DFT results

- CaPbS2 (P4/mmm): r2SCAN+rVV10 net moment 0.0 μB/atom